Simulation summary

Compound	Space group	Method	Result
orthorhombic BaCoN	Cmcm	PBEsol	bulk modulus 53 GPa
tetragonal MgHfFe₂Si₂H₂	P4mm	PBEsol	volume 11.3 Å³/atom
orthorhombic CrRuP	Pnma	HSE06	calculated band gap 0.31 eV
tetragonal Au₂AgGa	I4̄	r²SCAN	calculated band gap 0.00 eV